rhombohedral Zr4CN3 (R-3m, No. 166), at 9 GPa
functional: HSE06
atomic volume: 11.8 Å^3/atom

tetragonal Al2GaInSb4 (I-4, No. 82)
functional: PET-MAD-S 1.6 (machine-learned potential)
atomic volume: 30.6 Å^3/atom

Hg4SeS2Te (Pm)
functional: LDA
atomic volume: 27.8 Å^3/atom

trigonal Zr3SnCGe3 (P3m1, No. 156)
functional: HSE06
atomic volume: 20.7 Å^3/atom